Simulation summary

r2SCAN-D4//ωB97X-D3(BJ) predicts that the gas-phase electron-impact dissociative ionization e + InH2(NH2) → InH(NH2)⁺ + H + 2e (remark: not checked against measurements; a structure keeps a stray imaginary mode) has a 0 K thermochemical threshold energy of 9.67 eV.